Simulation summary

Formula; Space group; System; Theory; Remark; Result
PoPBr; P3m1; -; r2SCAN+rVV10; -; direction-averaged hole mass m_h (harmonic mean) 0.173 m₀
zinc-blende beryllium selenide; F4̄3m; biaxial ε_∥ = -3%, (111) plane; WC; -; "direction-averaged hole mass m_h (harmonic mean) 0.346 m₀; E(ε) − E(0) 19.32 meV per atom; average in-plane stress (σ_xx + σ_yy)/2 (tensile > 0) -6.391 GPa"
KLiMnCl₆; P312; -; HISS; doubtful; direction-averaged hole mass m_h (harmonic mean) 1.437 m₀
scandium oxyfluoride; Pmmn; -; vdW-DF; doubtful; direction-averaged hole mass m_h (harmonic mean) 1.348 m₀
BeCd₃Te₃S; R3m; -; DFT (PBEsol); doubtful; direction-averaged hole mass m_h (harmonic mean) 0.384 m₀
In5AlP6; Pm; -; DFT (PBEsol); -; direction-averaged hole mass m_h (harmonic mean) 0.178 m₀
Ga₅AlP₂As₄; Pmm2; applied [010]–[001] shear of +1.8%; SCAN; -; "direction-averaged hole mass m_h (harmonic mean) 0.185 m₀; E(ε) − E(0) 1.387 meV per atom; tangential stress 1.123 GPa"
LuSF; R-3m; +2.25% shear strain between [0001] and [11-20]; DFT (PBEsol); -; "direction-averaged hole mass m_h (harmonic mean) 0.500 m₀; E(ε) − E(0) 0.820 meV per atom; tangential stress 0.656 GPa"
C₂₀H₁₆Br₂; P1̄; at p = 4.5 GPa; HSE06+D3; doubtful; direction-averaged hole mass m_h (harmonic mean) 2.338 m₀
defect chalcopyrite CdAl2Se4; I-4; +1.6% biaxial strain in the (001) plane, other dimensions held; DFT (PBEsol); doubtful; direction-averaged hole mass m_h (harmonic mean) 0.996 m₀
C₄Cl₆Ge₂O₄Ru; P2₁/c; at p = 1 GPa; optPBE-vdW; doubtful; direction-averaged hole mass m_h (harmonic mean) 3.986 m₀
BaPbZr2O6; Pmm2; -; TPSS; doubtful; direction-averaged hole mass m_h (harmonic mean) 1.706 m₀